Formula	Space group	Case	Functional	Remark	Result
MgO	Fm-3m	C<sub>O</sub>	r2SCAN with HSE06 band edges	-	zero-phonon line for hole capture in charge state -1 3.88 eV; lattice relaxation energy for hole capture by the -1 charge state 1.15 eV; average phonon energy for hole capture in charge state -1 70 meV; S (Huang–Rhys, lower bound) for h⁺ capture at q = -1 16.3; classical nonradiative hole-trapping barrier (defect charge -1 before capture) 1.62 eV; 300 K emission peak width (FWHM) for capture of a VBM hole by the -1 charge state 0.72 eV
ZnInGaO4	R3m	Mn on Zn's site	r2SCAN with HSE06 band edges	this method missed its lab check on levels	zero-phonon line (ZPL) for electron capture at q = +2 1.80 eV; lattice reorganization energy λ (e⁻ capture, initial q = +2) 1.05 eV; avg. phonon energy (e⁻ capture at q = +2) 68 meV; lower bound on the Huang–Rhys factor S for electron capture in charge state +2 15.6; classical ΔE<sub>b</sub> for nonradiative electron capture at charge +2 0.13 eV; emission FWHM at 300 K for electron capture in charge state +2 0.68 eV
cubic SrTiO3	Pm-3m	interstitial Mo	HSE	a lower state may be missing; an unsure finite-size correction; this method missed its lab check on levels	zero-phonon line (ZPL) for electron capture at q = +6 1.76 eV; lattice reorganization energy λ (e⁻ capture, initial q = +6) 1.31 eV; avg. phonon energy (e⁻ capture at q = +6) 77 meV; lower bound on the Huang–Rhys factor S for electron capture in charge state +6 17.1; classical ΔE<sub>b</sub> for nonradiative electron capture at charge +6 0.04 eV
ordered Hf<sub>0.5</sub>Zr<sub>0.5</sub>O<sub>2</sub>	P-1	Er<sub>Hf</sub>, ordered alloy	r2SCAN with HSE06 band edges + a polaron self-interaction correction	a charge may not be stable; this method missed its lab check on levels	zero-phonon line (ZPL) for electron capture at q = 0 4.67 eV; lattice reorganization energy λ (e⁻ capture, initial q = 0) 1.03 eV; avg. phonon energy (e⁻ capture at q = 0) 50 meV; lower bound on the Huang–Rhys factor S for electron capture in charge state 0 20.6; classical ΔE<sub>b</sub> for nonradiative electron capture at charge 0 3.23 eV; emission FWHM at 300 K for electron capture in charge state 0 0.62 eV
ordered Ge<sub>0.25</sub>Si<sub>0.75</sub>	P-4m2	Ir<sub>Ge</sub>, ordered alloy	r2SCAN with HSE06 band edges	this method missed its lab check on levels	zero-phonon line for hole capture in charge state 0 0.50 eV; lattice relaxation energy for hole capture by the 0 charge state 0.14 eV; average phonon energy for hole capture in charge state 0 32 meV; S (Huang–Rhys, lower bound) for h⁺ capture at q = 0 4.5; classical nonradiative hole-trapping barrier (defect charge 0 before capture) 0.22 eV; 300 K emission peak width (FWHM) for capture of a VBM hole by the 0 charge state 0.22 eV
rutile SnO2	P42/mnm	Rh on Sn's site	HSE	-	zero-phonon line (ZPL) for electron capture at q = +1 1.89 eV; lattice reorganization energy λ (e⁻ capture, initial q = +1) 0.63 eV; avg. phonon energy (e⁻ capture at q = +1) 79 meV; lower bound on the Huang–Rhys factor S for electron capture in charge state +1 8.0; classical ΔE<sub>b</sub> for nonradiative electron capture at charge +1 0.63 eV; PL band maximum ħω_max for radiative capture of a CBM electron in charge state +1 1.26 eV
alpha-Si<sub>3</sub>N<sub>4</sub>	-	Pt<sub>Si</sub>, Wyckoff position 6c, coordinated by 4 N at an average distance of 1.74 Å	HSE	-	zero-phonon line for hole capture in charge state -2 3.59 eV; lattice relaxation energy for hole capture by the -2 charge state 0.83 eV; average phonon energy for hole capture in charge state -2 78 meV; S (Huang–Rhys, lower bound) for h⁺ capture at q = -2 10.6; classical nonradiative hole-trapping barrier (defect charge -2 before capture) 2.31 eV; emission peak energy for radiative hole capture in charge state -2 2.76 eV
B4 ZnO	-	Li<sub>Zn</sub>	DD-RSH-CAM	a lower state may be missing; this method missed its lab check on levels	zero-phonon line (ZPL) for electron capture at q = 0 2.56 eV; lattice reorganization energy λ (e⁻ capture, initial q = 0) 1.35 eV; avg. phonon energy (e⁻ capture at q = 0) 44 meV; lower bound on the Huang–Rhys factor S for electron capture in charge state 0 30.9; classical ΔE<sub>b</sub> for nonradiative electron capture at charge 0 0.27 eV; PL band maximum ħω_max for radiative capture of a CBM electron in charge state 0 1.21 eV
cristobalite-like GeSe<sub>2</sub>	I-42d	Si<sub>i</sub>	DD-RSH-CAM	a lower state may be missing; a charge may not be stable; this method missed its lab check on levels	zero-phonon line (ZPL) for electron capture at q = +1 1.55 eV; lattice reorganization energy λ (e⁻ capture, initial q = +1) 0.48 eV; avg. phonon energy (e⁻ capture at q = +1) 18 meV; classical ΔE<sub>b</sub> for nonradiative electron capture at charge +1 0.60 eV; PL band maximum ħω_max for radiative capture of a CBM electron in charge state +1 1.07 eV; emission FWHM at 300 K for electron capture in charge state +1 0.38 eV
BN	F-43m	Hf<sub>B</sub>	DD-RSH-CAM	this method missed its lab check on levels	zero-phonon line for hole capture in charge state 0 5.61 eV; lattice relaxation energy for hole capture by the 0 charge state 0.63 eV; average phonon energy for hole capture in charge state 0 104 meV; classical nonradiative hole-trapping barrier (defect charge 0 before capture) 9.92 eV; emission peak energy for radiative hole capture in charge state 0 4.98 eV; 300 K emission peak width (FWHM) for capture of a VBM hole by the 0 charge state 0.61 eV
rutile GeO<sub>2</sub>	P4<sub>2</sub>/mnm	Ru<sub>i</sub>	HSE	a lower state may be missing; this method missed its lab check on levels	zero-phonon line (ZPL) for electron capture at q = +3 2.30 eV; lattice reorganization energy λ (e⁻ capture, initial q = +3) 0.96 eV; avg. phonon energy (e⁻ capture at q = +3) 74 meV; lower bound on the Huang–Rhys factor S for electron capture in charge state +3 13.0; classical ΔE<sub>b</sub> for nonradiative electron capture at charge +3 0.47 eV; PL band maximum ħω_max for radiative capture of a CBM electron in charge state +3 1.35 eV
wurtzite AlN	-	Ca<sub>Al</sub>	DD-RSH-CAM	a lower state may be missing; this method missed its lab check on levels	zero-phonon line (ZPL) for electron capture at q = 0 4.70 eV; lattice reorganization energy λ (e⁻ capture, initial q = 0) 0.90 eV; avg. phonon energy (e⁻ capture at q = 0) 77 meV; lower bound on the Huang–Rhys factor S for electron capture in charge state 0 11.7; classical ΔE<sub>b</sub> for nonradiative electron capture at charge 0 4.02 eV; PL band maximum ħω_max for radiative capture of a CBM electron in charge state 0 3.80 eV